P6Sn2Sr5 [Pbam] by r²SCAN+rVV10 → density 4.11 g/cm3, energy above the lowest-energy combination of other phases -5 meV atom⁻¹, cohesive energy of the solid 3.97 eV/atom
MgTb2 (1 0 1) surface [I4/mmm] by r2SCAN meta-GGA → γ_surf 1.02 J/m^2
stannite CuGaS4Zn2 by r²SCAN+rVV10 → calculated E_g 1.76 eV
Pr5CuBi3 [P63/mcm] by r²SCAN+rVV10 → density 8.71 g/cm3, energy above the lowest-energy combination of other phases 18 meV atom⁻¹, D(E_F) 0.79 per eV per atom
Bi2S2Te (01-18) surface [R3m] by r²SCAN+rVV10 → γ_surf 0.41 J/m^2
Ba4Bi2O [I4mm] by r²SCAN+rVV10 → mean atomic volume 37.1 Å³ per atom
C-type lutetium(III) oxide by r2SCAN meta-GGA → electron effective mass for density of states calculations 0.44 m_e, valence-band DOS effective mass 6.63 m_e, smallest vertical gap to the next band up among states near the conduction band edge 0.92 eV, lightest principal electron mass 0.45 m_e, largest principal value of the conduction-band effective mass tensor 0.45 m_e, magnitude of the exchange splitting of the conduction band edge 0.00 eV
HgAl2Te4 [I-4] by r²SCAN+rVV10 → a-axis lattice thermal conductivity at room temperature (r2SCAN, phonon BTE) 1.92 W/(m·K), component of the lattice thermal conductivity tensor along b at room temperature (DFT-r2SCAN, BTE) 1.92 W/(m·K), r2SCAN BTE lattice thermal conductivity along c at room temperature 1.83 W/(m·K), mean free path above which phonons carry half of the heat at room temperature (Boltzmann transport, r²SCAN) 82.8 nm, direction-averaged phonon thermal conductivity of the isotopically pure crystal at room temperature from the Boltzmann transport equation with r2SCAN 1.91 W/(m·K), four-phonon contribution to the total scattering rate of heat-carrying phonons at room temperature (BTE, r2SCAN) 13.3 %
CaAlSiH [P3m1] by r2SCAN meta-GGA → r2SCAN-BTE phonon thermal conductivity at room temperature, maximised over all directions 9.30 W/(m·K)
MgAs2O4 [P42/mbc] by r²SCAN with the gap of HSE06, with independent particles → Im(ñ) of the film at 248 nm 0.28, n (film, λ = 248 nm) 2.40
Cu3SSe2TaTe [Cm], temperature: 300 by Boltzmann equation in PET-MAD, on a structure that the potential relaxed and DFT didn't → Tr(κ_L)/3 at room temperature (BTE, ML interatomic potential) 4.28 W/(m·K), lattice contribution to the thermal conductivity at room temperature, maximum over all directions (Boltzmann transport, machine-learnt potential) 4.44 W/(m·K), smallest principal value of the MLIP-based BTE lattice thermal conductivity tensor at room temperature 4.04 W/(m·K), lattice thermal conductivity anisotropy ratio κ_max/κ_min at room temperature (BTE, machine-learned potential) 1.10, orientation-averaged phonon thermal conductivity at room temperature excluding phonon-isotope scattering (BTE with MLIP force constants) 4.31 W/(m·K), phonon ⟨Γ/ω⟩ at room temperature (MLIP, BTE) 2.31 %
L21 AlNi2Ta by DFT (PBEsol) → density 10.42 g/cm3, energy above the lowest-energy combination of other phases 17 meV atom⁻¹, D(E_F) 0.54 per eV per atom
Li3TaO4 [P2/c], (110) surface by r2SCAN meta-GGA → γ_surf 0.97 J/m^2
Se4SiZn2 [I-4], temperature: 300 by Boltzmann equation in PET-MAD, on a structure that the potential relaxed and DFT didn't → Tr(κ_L)/3 at room temperature (BTE, ML interatomic potential) 7.30 W/(m·K), lattice contribution to the thermal conductivity at room temperature, maximum over all directions (Boltzmann transport, machine-learnt potential) 7.75 W/(m·K), smallest principal value of the MLIP-based BTE lattice thermal conductivity tensor at room temperature 6.38 W/(m·K), lattice thermal conductivity anisotropy ratio κ_max/κ_min at room temperature (BTE, machine-learned potential) 1.21, orientation-averaged phonon thermal conductivity at room temperature excluding phonon-isotope scattering (BTE with MLIP force constants) 7.58 W/(m·K), phonon ⟨Γ/ω⟩ at room temperature (MLIP, BTE) 0.86 %
hexagonal tungsten monocarbide (11-20) surface [P-6m2] by r2SCAN meta-GGA → γ_surf 4.04 J/m^2; vs lab value: WC (P-6m2): mean surface energy = 2.8 J/m²
Sr2RuN2 [I4/mmm] by r2SCAN meta-GGA → total magnetic moment per atom 0.00 μB/atom
InLa3Te6 [P-1] by r2SCAN meta-GGA → electronic dielectric constant 10.66
CuNbSi [Pnma] by r2SCAN meta-GGA → modulus of rigidity (G) 104 GPa, elastic modulus (E) 266 GPa
O7Rb2Sn3 [Pnma], element: Rb by r²SCAN, harmonic → RMS displacement of Rb along one axis at 298 K (r2SCAN) 0.105 Å
ScZr2Bi [P42/mmc] by r2SCAN meta-GGA (remark: the magnetic order is undecided) → total magnetic moment per atom 0.03 μB/atom
alpha-titanium by r2SCAN meta-GGA → modulus of rigidity (G) 54 GPa, elastic modulus (E) 140 GPa; vs lab value: shear modulus = 43 GPa (α hcp), Young's modulus = 110 GPa (approximate)
B2K3O12Ta3 (0001) surface [P-62m] by r2SCAN meta-GGA → E_vac − E_VBM 5.78 eV
kyawthuite (BiSbO4) [C2/c] by r2SCAN meta-GGA → bulk modulus K 99 GPa
Al2Te6Zn3 [C2] by r²SCAN+rVV10 → total magnetic moment per atom 0.00 μB/atom